* the aqueous cleavage of the In-O bond of In(OH)2(H2O)-OIn(OH)2(H2O) (a cluster model of In2O3) by oxalic acid, 3 further explicit waters, etchant at 1 mol/L, a path on which the metal first binds the new group: B3LYP-D4/C-PCM (remark: this method missed its lab check; rough, as its top isn't a saddle; the metal has fewer neighbors than in many solids, so may react far more easily than its film; the metal may hold too few waters; ωB97M-V's barriers on metals are below measured ones; forms with a further bridge, which can be much lower, were left out) increase in Gibbs energy at 25 °C across the pair of points setting the barrier in ωB97M-V 56.7 kJ/mol
* dissociation step Al(N(CH<sub>3</sub>)<sub>2</sub>)Cl_ads → Al(N(CH<sub>3</sub>)<sub>2</sub>)_ads + Cl_ads at the Al/Ir-terminated (110) face of IrAl: harmonic transition-state theory on r²SCAN+rVV10//rev-vdW-DF2 (remark: the same calculation in rev-vdW-DF2 missed its lab check on barriers) log10(k<sub>f</sub>/s⁻¹) at 200 °C 4.9, log10(k<sub>f</sub>/s⁻¹) at 300 °C 6.5, log10(k<sub>f</sub>/s⁻¹) at 400 °C 7.6, log10(k<sub>rev</sub>/s⁻¹) at 300 °C, per site at unit coverages 10.7